TiN (100), bare, H2 adsorbed on a full inhibitor layer of diethyl sulfide (bound by Et2S → C2H5S* + C2H5*; 2.2 per nm²), 1.78 nm² cell / r2SCAN+rVV10 (remark: this method missed its lab check on layers' densities and losses) / adsorption energy for molecular (undissociated) adsorption, negative if favorable: -0.14 eV